Task: estimate the r2SCAN+U result for MgInVO4 (P4122).
Answer: elastic constant C11 283 GPa, elastic constant C12 84.8 GPa, elastic constant C13 146 GPa, elastic constant C33 219 GPa, elastic constant C44 83.3 GPa and elastic constant C66 33.5 GPa

Q: What does r2SCAN+U give for ZnCoF6 (P-31c)?
A: The formation energy is -2.06 eV per atom.